Simulation summary

Q: What does r²SCAN with spin–orbit coupling give for PbInS₂Br [P2₁/m, #11]?
A: The valence spin splitting is 0.00 meV, the valence spin splitting coefficient α is 0.00 eV Å, the conduction spin splitting is 0.00 meV and the conduction spin splitting coefficient α is 0.00 eV Å.

Task: estimate the r²SCAN result for Sc₅Cu₂ [C2/c, #15].
Answer: states at the Fermi level 0.84 per eV per atom